Simulation summary

[DFT-r2SCAN] Zr5Al2C3 (R-3m): mean Bader basin volume (Zr) = 13.9 Å³, mean Bader basin volume (Al) = 26.3 Å³, mean Bader basin volume (C) = 14.6 Å³